DFT results

| Formula | Space group | Case | Method | net atomic charge of S from Bader analysis, defect charge state +1 [e] | net atomic charge of S from Bader analysis, defect charge state -1 [e] |
|---|---|---|---|---|---|
| InAl3As4 | P-43m | S on As's site, an ordered alloy | r2SCAN | -1.52 | -1.58 |